| Compound | System | Functional | Remark | Vacuum work function [eV] |
|---|---|---|---|---|
| In2Ga2S3Se | Ge substituting for Ga (next to 1 In and 3 S) in a sheet, 25% Ge | PBEsol | doubtful | 4.58 |